DFT results

Bi2SeS2 (Immm) by r2SCAN+rVV10 => mean Bader effective charge QB of Bi 1.34 e, mean Bader effective charge QB of Se -0.85 e, mean Bader effective charge QB of S -0.91 e
intermetallic TaRuRhZn (#216) by r2SCAN meta-GGA => mean Bader effective charge QB of Ta 1.46 e, mean Bader effective charge QB of Ru -0.82 e, mean Bader effective charge QB of Rh -0.94 e, mean Bader effective charge QB of Zn 0.30 e
Ba2In17 (R-3m) by r2SCAN meta-GGA => mean Bader effective charge QB of Ba 1.28 e, mean Bader effective charge QB of In -0.15 e
K2Cu2NpSe4 (C2/m) by r2SCAN+rVV10 => mean Bader effective charge QB of K 0.80 e, mean Bader effective charge QB of Cu 0.36 e, mean Bader effective charge QB of Np 1.84 e, mean Bader effective charge QB of Se -1.04 e
C2 Ca1 Cr1 O6 (#2) by r2SCAN+U => mean Bader effective charge QB of Ca 1.67 e, mean Bader effective charge QB of Cr 1.56 e, mean Bader effective charge QB of C 2.37 e, mean Bader effective charge QB of O -1.33 e
tantalum niobium vanadium oxide (TaNbV₂O₆) (#146) by r2SCAN+U => mean Bader effective charge QB of Ta 2.85 e, mean Bader effective charge QB of Nb 2.09 e, mean Bader effective charge QB of V 1.57 e, mean Bader effective charge QB of O -1.35 e
CsHgAlF6 (Imma) by r2SCAN meta-GGA => mean Bader effective charge QB of Cs 0.95 e, mean Bader effective charge QB of Hg 1.36 e, mean Bader effective charge QB of Al 2.64 e, mean Bader effective charge QB of F -0.82 e
intermetallic Ni₂PdSn₄ (#166) by r2SCAN meta-GGA => mean Bader effective charge QB of Ni -0.48 e, mean Bader effective charge QB of Pd -0.66 e, mean Bader effective charge QB of Sn 0.40 e
CsBaF3 (C2/c) by r2SCAN meta-GGA => mean Bader effective charge QB of Cs 0.91 e, mean Bader effective charge QB of Ba 1.70 e, mean Bader effective charge QB of F -0.87 e
Ca1 Co2 Cu4 O14 Sr4 Y1 (#12) by r2SCAN+U => mean Bader effective charge QB of Sr 1.62 e, mean Bader effective charge QB of Ca 1.58 e, mean Bader effective charge QB of Y 2.23 e, mean Bader effective charge QB of Cu 1.10 e, mean Bader effective charge QB of Co 1.55 e, mean Bader effective charge QB of O -1.27 e
lanthanum silver oxide (La₂AgO₄) (#139) by r2SCAN meta-GGA => mean Bader effective charge QB of Ag 0.84 e, mean Bader effective charge QB of La 2.12 e, mean Bader effective charge QB of O -1.27 e
intermetallic Sc₂Zn (#63) by r2SCAN meta-GGA => mean Bader effective charge QB of Sc 1.09 e, mean Bader effective charge QB of Zn -1.76 e
intermetallic Fe₂Al₉ (#14) by r2SCAN meta-GGA => mean Bader effective charge QB of Fe -5.34 e, mean Bader effective charge QB of Al 1.19 e
intermetallic TaFe₂Ni₉ (#123) by r2SCAN meta-GGA => mean Bader effective charge QB of Ta 1.36 e, mean Bader effective charge QB of Fe 0.54 e, mean Bader effective charge QB of Ni -0.27 e
SrAg2InSn (Imm2) by r2SCAN meta-GGA => mean Bader effective charge QB of Sr 1.42 e, mean Bader effective charge QB of Ag -0.47 e, mean Bader effective charge QB of In 0.06 e, mean Bader effective charge QB of Sn -0.55 e
Ni2RhSe4 (P-1) by r2SCAN meta-GGA => mean Bader effective charge QB of Ni 0.44 e, mean Bader effective charge QB of Rh 0.29 e, mean Bader effective charge QB of Se -0.30 e
bismuth titanium oxide (Bi₈Ti₄O₂₁) (#5) by r2SCAN meta-GGA => mean Bader effective charge QB of Bi 2.07 e, mean Bader effective charge QB of Ti 2.31 e, mean Bader effective charge QB of O -1.23 e
hafnium tin selenide (Hf₅Sn₃Se) (#193) by r2SCAN meta-GGA => mean Bader effective charge QB of Hf 1.19 e, mean Bader effective charge QB of Sn -1.54 e, mean Bader effective charge QB of Se -1.34 e
intermetallic SrAgAuIn (#160) by r2SCAN meta-GGA => mean Bader effective charge QB of Sr 1.43 e, mean Bader effective charge QB of Ag -0.52 e, mean Bader effective charge QB of Au -1.11 e, mean Bader effective charge QB of In 0.20 e
intermetallic Nb₂Ni₃Pt₄ (#12) by r2SCAN meta-GGA => mean Bader effective charge QB of Nb 1.56 e, mean Bader effective charge QB of Ni -0.02 e, mean Bader effective charge QB of Pt -0.76 e
Cd2 Cs2 Po2 S1 (#12) by r2SCAN+rVV10 => mean Bader effective charge QB of Cs 0.77 e, mean Bader effective charge QB of Cd 0.60 e, mean Bader effective charge QB of Po -0.78 e, mean Bader effective charge QB of S -1.17 e
intermetallic La₈Mg₂Ag (#12) by r2SCAN meta-GGA => mean Bader effective charge QB of La 0.36 e, mean Bader effective charge QB of Mg -0.64 e, mean Bader effective charge QB of Ag -1.61 e
AgMgScF6 (P-31c) by r2SCAN meta-GGA => mean Bader effective charge QB of Ag 0.83 e, mean Bader effective charge QB of Mg 1.79 e, mean Bader effective charge QB of Sc 2.24 e, mean Bader effective charge QB of F -0.81 e
intermetallic Ta₆RhIr (#200) by r2SCAN meta-GGA => mean Bader effective charge QB of Ta 0.69 e, mean Bader effective charge QB of Rh -1.82 e, mean Bader effective charge QB of Ir -2.34 e